We ran r2SCAN meta-GGA on orthorhombic Ba2NiCoN2 [Pmmm, orthorhombic] and found that its NN Ni–N separation is 1.80 angstrom, its NN Co–N separation is 1.82 angstrom and its NN Ba–N separation is 2.80 angstrom. We ran r2SCAN meta-GGA on orthorhombic ScPd6Ga [Cmmm, orthorhombic] and found that its orbital-resolved DOS at EF for Sc 3d (eV⁻¹ per Sc atom) is 0.20, its orbital-resolved DOS at EF for Pd 4d (eV⁻¹ per Pd atom) is 0.45, its orbital-resolved DOS at EF for Ga 4s (eV⁻¹ per Ga atom) is 0.11 and its orbital-resolved DOS at EF for Ga 4p (eV⁻¹ per Ga atom) is 0.11. We ran r2SCAN meta-GGA on Ta4Rh5As5 [I-4] and found that its computed band gap is 1.3 eV. We ran r2SCAN meta-GGA on tetragonal Sc4Ru5In [P4/mmm, tetragonal] and found that its bare Drude plasma energy is 5.73 eV, its lowest bare plasma energy over all polarisations is 3.90 eV, its lowest volume plasmon energy Ep is 11.70 eV, its solar absorptance of an opaque sample is 40 %, its VLT (10 nm film) is 38 % and its hyperbolic bandwidth is 0.00 eV.